First-principles data

crystal, symmetry, case, method, remark, result
HfTi3Si4, "Pm, No. 6", -1% biaxial strain in the (001) plane, r2SCAN, -, lattice parameter along the a axis 5.009 Å; unit-cell edge length b 3.630 Å; unit-cell parameter c 6.671 Å; density 5.948 g/cc; ⟨d_NN⟩ 2.485 Å; shortest Ti–X distance (X in the first shell) 2.553 Å
KSrCO3F, "P-6m2, No. 187", -0.75% uniaxial strain along [0001], PBEsol, -, CBM effective mass 0.60 m_e
CuSn4, "Ccce, No. 68", -3% biaxial strain in the (010) plane, PBE, -, calculated energy band gap 0.0 eV
Ag5AuIn2, "C222, No. 21", -1.6% uniaxial strain along [010], PBEsol, doubtful, strain energy E_s 0.856 meV/atom
HfZrSi2O8, "I-4m2, No. 119", -, WC, -, calculated energy band gap 4.6 eV
TaNbC2, "P4/mmm, No. 123", -, PET-OMAD-S (machine-learned potential), without LO-TO splitting, highest Γ-point phonon frequency 606 cm-1
Hf3Ti2Ga3, "P6_3/mcm, No. 193", +0.8% biaxial strain in the (0001) plane, PBEsol, -, maximum atom-resolved spin moment 0.163 Bohr magnetons; strain energy E_s 2.421 meV/atom; average in-plane stress (tensile positive) 2.404 GPa
Al2NP, "P-6m2, No. 187", -, PET-MAD-S 1.6+D3(BJ) (machine-learned potential), doubtful: it relaxed to a cell whose proportions differ from the given one's by over 8%; without LO-TO splitting, highest Γ-point phonon frequency 782 cm-1